Computed values

transition-state theory on rev-vdW-DF2//r2SCAN+rVV10 (no better than guessing on published processes) run on bare Ru(0001) vs. amorphous Si₃N₄ (4.3 nm⁻² NH₂, 4.3 nm⁻² NH), initial uptake of bis(2,4-dimethylpentadienyl)ruthenium after the inhibitor bis(dimethylamino)dimethylsilane (100 Pa; a full layer wherever it stays), P_prec = 10 Pa (remark: this method missed its lab check on sticking probabilities; first steps on ideal surfaces, not a film's selectivity; one patch of a glass that a learned potential made; the slab has a lower form; this approach missed its lab check on selectivity; uptake on Ru(0001) may be too high) finished: log10 of the uptake rate on Ru(0001) over that on Si3N4 (150 °C) = -9.3, log10 of the uptake rate on Ru(0001) over that on Si3N4 (250 °C) = -9.1, log10 of the uptake rate on Ru(0001) over that on Si3N4 (350 °C) = -8.1
PBEsol with a finer k-mesh on r2SCAN+rVV10 geometries run on ferroelectric orthorhombic (Pca2_1) HfO₂(111) sandwiched between short-circuited Ir(111) electrodes, 6 cation layers thick, fcc Ir strained to match the film, abrupt interfaces, single domain, polarization referenced to cubic fluorite (remark: the same calculation in HSE06 missed its lab check) finished: electron barrier (interface that the polarization points away from) = 2.13 eV, electron barrier (interface that the polarization points toward) = 2.26 eV, hole barrier (interface that the polarization points away from) = 2.22 eV, hole barrier (interface that the polarization points toward) = 2.09 eV
scalar-relativistic Hartree-Fock run on beryllium–silicon neutral-atom pair in isolation, lowest potential curve found, separated-atom asymptote set to zero (remark: not checked against measurements) finished: interaction energy (0.25 Å apart) = 934.8 eV, interaction energy (0.3 Å apart) = 663.6 eV, interaction energy (0.35 Å apart) = 478.7 eV, interaction energy (0.4 Å apart) = 349.2 eV, interaction energy (0.45 Å apart) = 257.9 eV, interaction energy (0.5 Å apart) = 193.1 eV
r2SCAN ΔSCF on r2SCAN+rVV10 geometries run on F-terminated m-HfO₂(-111) (18.3 F nm⁻²), surface F atom (bonded to Hf; 0.5 Å below the adsorbate-free surface's top heavy atom; one of 2 alike) beside intact adsorbed pyridine, adsorption density 0.76 nm⁻² (remark: its lab check passed, but had no case like this; the surface is metastable, as it has a lower form; a bond of the surface opens) finished: core-level F 1s binding energy (from the vacuum level of the adsorbate-free surface, calibrated to one measured line) = 691.15 eV
DD-PBE0 run on F_i in a-InGaZnO₄ (quench rate 3 K/ps), site of a threefold-coordinated fluoride anion at charge -1, F bound to Ga at 1.93 Å and Zn at 2.12 and 2.23 Å, EF at the bottom of the conduction band, with respect to ½F₂ (remark: a learned potential made the glass; not checked against measurements; one site in one model) finished: formation energy (charge -1) = -3.26 eV
r2SCAN+rVV10 run on octafluorocyclobutane adsorbed on Ir(111), with a quarter layer of O in fcc hollows (2×2), molecular adsorption, coverage 0.98 nm⁻² finished: shortest nonbonded distance from adsorbate F to surface Ir = 3.33 Å
r2SCAN+rVV10 run on bare Ge(100) slab with p(2×2) buckled dimer rows, etch step CF4(g) → CF3 (on 1 Ge) + F (on 1 Ge) (CF4 breaking its C-F bond), cell area 1.28 nm² (remark: not checked against measurements) finished: activation barrier (from the adsorbed state) = 1.59 eV, transition-state energy (relative to the separated reactants) = 1.37 eV, reverse barrier = 2.82 eV, overall barrier (largest rise from any state to a later one) = 1.59 eV
r2SCAN + T-matrix and Boltzmann transport run on alpha-Ga2O3 [R-3c], As on Ga's site, neutral, 1e20 defects/cm³, 300 K, relaxation-time approximation (remark: this method missed its lab check; may not be converged in the phonon mesh) finished: phonon frequency (below which 50% of the heat is carried) = 2.5 THz, phonon mean free path (below which 50% of the heat is carried) = 58 nm
r2SCAN+rVV10 run on F/Si(100)-(2×1) with F-Si-Si-F dimers, etch step (*Si)2(*SiF)Si• + XeF2(g) → (*Si)2(*SiF)SiF + XeF(g) (the dangling bond taking F from XeF2), in-plane cell area of 1.18 nm² finished: length of the new Si-F bond in the product = 1.60 Å
HSE run on N₂ as a molecular interstitial in an amorphous oxide with cation composition In:Ga = 1:2, site: beside a void, form at q = 0: N₂ molecule, metal bonds: In at 2.62 Å on the first N, none on the second N, EC − EF = 0 eV, reference: N₂(g) (remark: a learned potential made the glass; not checked against measurements; without dispersion; one site in one model) finished: formation energy (charge 0) = 2.11 eV
ωB97M(2) with measured sublimation enthalpies and rev-vdW-DF2's formation energy of the solid run on reaction 3 Mo(PF3)6(g) + 2 SiH2Cl2(g) → Mo3Si(s) + SiCl4(g) + 18 PF3(g) + 2 H2(g) (remark: the same calculation in ωB97M-V missed its lab check) finished: reaction enthalpy at 298 K = 7.60 eV
LAK on r2SCAN geometries run on amorphous oxide of In and Zn in the atomic ratio 1:3, O atom (bonded to 2 In and 2 Zn; to 2 In and 1 Zn without the defect; 3.46 Å from the defect) at an O vacancy holding one H (charge +1; as H on metal; the missing O was bonded to 2 In and 2 Zn; nearest metals Zn at 1.8 Å, In at 2.2 Å, In at 2.4 Å, Zn at 2.6 Å and Zn at 3.0 Å) (remark: such values missed their lab check; a learned potential made the glass; the sign means little, as η is near 1) finished: quadrupole coupling C_Q of ¹⁷O = -2.89 MHz
rev-vdW-DF2 run on dissociation step *Mo(CH₂CHCH₂)(CO)₂ → *Mo(CH₂CHCH₂)(CO) + *CO on the (110) facet of Mo (remark: this method missed its lab check) finished: activation barrier from the adsorbed reactant = 0.32 eV
HISS run on a Si vacancy with added 2 H near the interface of Si3N4 on Si(001), 3.8 Å into the Si from interface 1 (remark: one site in one model; not checked against measurements) finished: binding energy (positive if bound) relative to 2 free H atoms (charge +1 before and after) = 6.27 eV
rev-vdW-DF2//r2SCAN+rVV10 run on S atom adsorbed on the amorphous Al₂O₃ surface at 7.2 OH/nm², 0.90/nm² coverage (remark: not checked against measurements; one small patch, and a learned potential made the glass; the surface is metastable, as it has a lower form; at best metastable, as a reacted form is lower in r2SCAN+rVV10) finished: adsorption energy (negative if bound) = -1.71 eV
GGA-PBEsol run on polar Pca2₁ HfO₂ containing Sr on 6.25% of cation sites together with compensating O-site vacancies on 3.12% of O sites, (111) thin film under +2% biaxial strain, one quasirandom Hf₃₀Sr₂O₆₂ supercell (remark: not checked against measurements; the polar phase is strongly distorted) finished: calculated band gap (counting any defect levels) = 3.93 eV
HISS run on dangling bond on an N atom bonded to two Si and one Al, near Si₃N₄/polar-Al₀.₂₅Ga₀.₇₅N interfaces, 1.2 Å into the amorphous Si3N4 from interface 1, the metal face, (0001), of Al0.25Ga0.75N against Si3N4, total charge +1, reaction: N-H + H on an anion → bare N + H2 (remark: one path at one site in one model; an end point may not be fully relaxed; the end is hardly a minimum; a lower spin state wasn't relaxed; not checked against measurements) finished: reaction energy (final less initial state) = 5.49 eV
transition-state theory on rev-vdW-DF2//r2SCAN+rVV10 run on methylated amorphous SiO₂ with 2.8 Si-CH₃/nm² and 1.4 OH/nm² (model of SiOCH), reaction Ru(dmbd)(CO)3 → Ru(dmbd)(CO)2* + CO (Ru(dmbd)(CO)3 = tricarbonyl(2,3-dimethylbutadiene)ruthenium) at a full inhibitor layer of bis(dimethylamino)dimethylsilane (bound by SiMe2(NMe2)2 + H* → SiC4H12N* + C2H7N; 0.7 per nm²), lateral cell area 1.45 nm², under 10 Pa of gas (remark: not checked against measurements; a spectator ligand has slipped on or left its metal; from a constrained structure, not a true saddle; one patch of a glass that a learned potential made; the constraint may raise the top; the slab may have a lower form; the true top may be higher; with estimated vibrations) finished: log10 of the net rate per site in s⁻¹, ignoring competing reactions (150 °C) = -31.0, log10 of the net rate per site in s⁻¹, ignoring competing reactions (250 °C) = -25.4, log10 of the net rate per site in s⁻¹, ignoring competing reactions (350 °C) = -21.5
r²SCAN run on amorphous 1:3:6 indium-gallium-zinc oxide, O atom (bonded to 3 Ga; 2.87 Å from the defect) at an O vacancy holding one H (charge +1; as H on metal; the missing O was bonded to 2 Ga and 2 Zn; nearest metals Ga at 1.8 Å, Ga at 2.3 Å, Zn at 2.3 Å, Zn at 2.5 Å and Zn at 3.2 Å) (remark: such values missed their lab check; a learned potential made the glass) finished: quadrupole coupling C_Q of ¹⁷O = 5.78 MHz, field-gradient asymmetry η = 0.17
r²SCAN run on amorphous oxide of In and Ga in the atomic ratio 3:1, In atom (bonded to 6 O at 2.03 to 2.36 Å), sample 3, generated by quenching, no defect introduced (remark: such values missed their lab check, which had only other elements; a learned potential made the glass) finished: quadrupole coupling C_Q of ¹¹⁵In = -367 MHz, field-gradient asymmetry η = 0.05
RPBE//rev-vdW-DF2 run on the reaction CH3C(CH)CHC(CH3)CH2O* + O* → CH3C(C)CHC(CH3)CH2O* + OH* on Ru(10-11) finished: activation barrier from the separately adsorbed reactants = 1.26 eV
GGA-PBEsol run on Co [P6₃/mmc, #194], freestanding 1.78-nm-thick (0001)-oriented thin film, 9 monolayers, 300 K, transport along [11-20] (remark: not checked against measurements) finished: ballistic conductance per width (Fermi level shifted by -0.2 eV) = 26.2 G₀/nm, ballistic conductance per width (Fermi level shifted by -0.1 eV) = 26.2 G₀/nm, ballistic conductance per width (Fermi level shifted by +0.1 eV) = 27.7 G₀/nm, ballistic conductance per width (Fermi level shifted by +0.2 eV) = 28.6 G₀/nm
transition-state theory on PBE0-D3(BJ) run on the gas-phase reaction InMe3 + H2O → InMe2(OH) + CH4 (remark: not checked against measurements; the barrier from the reactants' complex may be much higher) finished: log10 of the rate per molecule in s⁻¹ under 100 Pa of the co-reactant (200 °C) = -1.0, log10 of the rate per molecule in s⁻¹ under 100 Pa of the co-reactant (300 °C) = -0.3, log10 of the rate per molecule in s⁻¹ under 100 Pa of the co-reactant (400 °C) = 0.2
r²SCAN run on ZnO [P6₃mc, #186], hexagonal wurtzite, shear plane (0001), shear direction [2-1-10], cell otherwise free to deform finished: volume change (at 1.4% shear strain) = 0.0 %, volume change (at 3.5% shear strain) = -0.1 %, volume change (at 7% shear strain) = -0.2 %, volume change (at 10.5% shear strain) = -0.5 %, volume change (at 14% shear strain) = -0.9 %, volume change (at 17.5% shear strain) = -1.5 %
r2SCAN + Boltzmann transport with a constant relaxation time run on Li₅Sn₂ [R-3m, #166], structure optimized with r2SCAN (remark: this method missed its lab check on Hall coefficients for a constant mean free path) finished: ordinary weak-field Hall coefficient at 295 K (negative if electron-like) (field along a) = 4.11 ×10⁻¹⁰ m³/C, ordinary weak-field Hall coefficient at 295 K (negative if electron-like) (field along c) = 3.53 ×10⁻¹⁰ m³/C, ordinary weak-field Hall coefficient at 295 K (negative if electron-like) (averaged over directions) = 3.92 ×10⁻¹⁰ m³/C
ωB97M-V//ωB97X-D3(BJ) run on gaseous As(NMe2)3, name: tris(dimethylamino)arsine finished: change in the cation's energy on relaxing from the neutral's geometry = -0.40 eV
RPBE//rev-vdW-DF2 run on dissociation step *Al(CH₃)Cl₂ → *AlCl₂ + *CH₃ on the (111) facet of Ni (remark: no saddle, as the path falls straight to the products) finished: energy of the proposed path's top relative to the gas-phase reactant = -0.25 eV
HSE run on Ta₃Be₂ [P4/mbm, #127] (remark: not checked against measurements) finished: ballistic conductance per area (across the (001) plane) = 0.962 ×10¹⁵ S/m², ballistic conductance per area (across the (100) plane) = 0.678 ×10¹⁵ S/m², ballistic conductance per area (across the (110) plane) = 0.662 ×10¹⁵ S/m², ballistic conductance per area (across the (101) plane) = 0.918 ×10¹⁵ S/m², ballistic conductance per area (across the (111) plane) = 0.881 ×10¹⁵ S/m², ballistic conductance per area (mean over all planes) = 0.781 ×10¹⁵ S/m²
r2SCAN+rVV10 run on HfO₂:Ti (3.12 cat%) in the monoclinic P21/c phase, zero stress, one Hf₃₁TiO₆₄ special quasirandom structure (SQS) finished: monoclinic angle = 99.3 degrees, volume per cation site = 34.10 Å³
LDA run on polar Pca2₁ HfO₂ containing Sc on 18.8% of cation sites together with compensating O-site vacancies on 4.69% of O sites, zero stress, one Hf₂₆Sc₆O₆₁ special quasirandom structure (SQS) (remark: the polar phase is strongly distorted; a more distorted form of the stress-free polar phase is lower) finished: mean static permittivity (at fixed strain) = 38.0, static permittivity along the long axis a (at fixed strain) = 20.8, static permittivity along b (at fixed strain) = 26.6, static permittivity along the polar axis c (at fixed strain) = 66.6
r2SCAN+rVV10 run on Ga-doped wurtzite Al₀.₆₇Sc₀.₃₃N with Ga on 16.7% of cation sites, (0001) epitaxial film, biaxial strain of 0%, alloy modelled by one Al₂₄Sc₁₆Ga₈N₄₈ SQS, spatially uniform P reversal passing through hexagonal BN-like layers finished: spontaneous polarization (half the charge switched along c) = 112.7 μC/cm², mean travel of the anions relative to the cations = 1.089 Å, effective charge of an anion over its travel = -3.02 e
r2SCAN-D4//ωB97X-D3(BJ) run on gas-phase protolysis MoO2Cl2 + (CH3)3CNH2 → MoO2((CH3)3CNH)Cl + HCl (remark: the same calculation in ωB97M-V missed its lab check on activation energies) finished: activation enthalpy at 298 K (from separated reactants, singlet path) = 25.7 kJ/mol